According to LAK on r²SCAN geometries, an O atom (bonded to 3 In; 3.79 Å from the defect) at interstitial H (charge -1; as H on metal; nearest metals Zn at 1.6 Å, Zn at 1.8 Å, Zn at 2.9 Å, In at 2.9 Å and In at 3.1 Å) in amorphous indium zinc oxide with an atomic In:Zn ratio of 2:1 (remark: such values missed their lab check; a learned potential made the glass; usually not the lowest form at this charge) has an oxygen-17 quadrupolar coupling C_Q of 2.37 MHz.
According to HSE06 on r²SCAN geometries, an O atom (bonded to 1 In, 1 Ga and 1 Zn at 1.83 to 2.15 Å) (the lower in coupling of 2 such) in amorphous oxide with a metal composition of In:Ga:Zn = 3:2:1 (defect-free, quenched sample 7) (remark: such values missed their lab check; a learned potential made the glass) has an oxygen-17 quadrupolar coupling C_Q of 4.63 MHz.
At the HSE06 on r²SCAN geometries level, an O atom (bonded to 4 Ga at 1.94 to 2.15 Å) in amorphous indium gallium oxide with an atomic In:Ga ratio of 1:5 (defect-free, quenched sample 7) (remark: such values missed their lab check; a learned potential made the glass) shows an oxygen-17 quadrupolar coupling C_Q of -2.61 MHz.
At the HSE06 on r²SCAN geometries level, an O atom (bonded to 1 In and 3 Ga; to 1 In and 2 Ga without the defect; 3.99 Å from the defect) at an O vacancy (charge +2; the missing O was bonded to 1 In and 2 Ga; nearest metals Ga at 2.1 Å, Ga at 2.2 Å, In at 2.9 Å, In at 3.3 Å and Ga at 3.4 Å) in amorphous indium gallium oxide with an atomic In:Ga ratio of 1:2 (remark: such values missed their lab check; a learned potential made the glass; the sign means little, as η is near 1) shows an oxygen-17 quadrupolar coupling C_Q of -4.04 MHz.
At the r²SCAN level, an O atom (bonded to 3 In and 1 Ga at 2.04 to 2.35 Å) in amorphous indium gallium oxide with an atomic In:Ga ratio of 2:1 (defect-free, quenched sample 4) (remark: such values missed their lab check; a learned potential made the glass) shows an oxygen-17 quadrupolar coupling C_Q of -1.73 MHz and an EFG asymmetry parameter η of 0.63.
According to HSE06 on r²SCAN geometries, an O atom (bonded to 3 In and 1 Ga; 3.69 Å from the defect) at an O vacancy (charge +2; the missing O was bonded to 1 In, 2 Ga and 1 Zn; nearest metals In at 2.4 Å, Ga at 2.5 Å, Zn at 2.7 Å, Ga at 2.8 Å and Zn at 3.2 Å) in amorphous oxide with a metal composition of In:Ga:Zn = 1:4:1 (remark: such values missed their lab check; a learned potential made the glass; includes a lasting rearrangement of the glass) has an oxygen-17 quadrupolar coupling C_Q of 3.16 MHz.